At the DD-RSH-CAM level, a B_i center in carbon in Fd-3m, #227 (remark: a lower state may be missing; the guest may have taken a host atom's site; this method missed its lab check on levels) shows a 300 K emission peak width (FWHM) for capture of a CBM electron by the 0 charge state of 0.45 eV. At the DD-RSH-CAM level, an Y_In center in indium gallium zinc oxide in R3m, #160 (remark: not converged with the cell's size; the carriers may be the host's own; a charge may not be stable) shows a 300 K emission peak width (FWHM) for capture of a CBM electron by the +1 charge state of 0.68 eV. At the DD-RSH-CAM level, a Ru_W center in 2H-tungsten diselenide shows a 300 K emission peak width (FWHM) for capture of a CBM electron by the +1 charge state of 0.22 eV. At the HSE06 level, a P_O center in disilicon dinitride oxide in Cmc21, #36 (remark: not checked against measurements) shows a 300 K emission peak width (FWHM) for capture of a CBM electron by the 0 charge state of 0.64 eV. At the HSE06 level, a Ru_i center in rutile (titania) (remark: a lower state may be missing; a charge may not be stable; this method missed its lab check on levels) shows an emission FWHM at room temperature for hole capture in charge state +3 of 0.62 eV. At the HSE06 level, an Y_Li center in rhombohedral LN in R3c, #161 shows an emission FWHM at room temperature for hole capture in charge state +1 of 0.45 eV. According to DD-RSH-CAM, K on Al's site in InAl7N8 in Cm (an ordered alloy, on the 2a site with 4 N neighbours at a mean 1.91 Å) (remark: a lower state may be missing) has a 300 K emission peak width (FWHM) for capture of a CBM electron by the -1 charge state of 0.61 eV. According to DD-RSH-CAM, a W_Li center in ferroelectric lithium tantalate in R3c, #161 (remark: an unsure finite-size correction) has an emission FWHM at room temperature for hole capture in charge state +4 of 0.79 eV. According to DD-RSH-CAM, a H_O center in monoclinic zirconium oxide in P21/c, #14 (at the 4e position, surrounded by 3 zirconium and 1 oxygen atoms averaging 2.21 Å away) (remark: this method missed its lab check on levels) has an emission FWHM at room temperature for hole capture in charge state 0 of 0.65 eV. At the DD-RSH-CAM level, a Ti_Ga center in CuAu-ordered Ga0.5Al0.5As (chemically ordered alloy) (remark: this method missed its lab check on levels) shows an emission FWHM at room temperature for hole capture in charge state -1 of 0.22 eV. According to HSE06, Sr on Al's site in wurtzite AlN in P63mc (remark: a lower state may be missing; not checked against measurements) has a 300 K emission peak width (FWHM) for capture of a CBM electron by the 0 charge state of 0.62 eV. At the HSE06 level, a Re_Si center in alpha-silicon nitride (6c Wyckoff site, 4 N neighbors, mean distance 1.74 Å) shows an emission FWHM at room temperature for hole capture in charge state -1 of 0.62 eV. According to DD-RSH-CAM, a Ru_Mo center in rhombohedral molybdenum(IV) sulfide (remark: a lower state may be missing) has an emission FWHM at room temperature for hole capture in charge state -1 of 0.20 eV. According to DD-RSH-CAM, Ru on B's site in BN in F-43m has an emission FWHM at room temperature for hole capture in charge state 0 of 0.65 eV. According to DD-RSH-CAM, an Y_Hf center in ordered Hf0.5Zr0.5O2 in Cmmm, #65 (remark: a lower state may be missing; this method missed its lab check on levels) has a 300 K emission peak width (FWHM) for capture of a CBM electron by the 0 charge state of 0.77 eV. At the DD-RSH-CAM level, a Ta_i center in diamond cubic silicon in Fd-3m, #227 (remark: a lower state may be missing; a charge may not be stable; this method missed its lab check on levels) shows a 300 K emission peak width (FWHM) for capture of a CBM electron by the +1 charge state of 0.20 eV.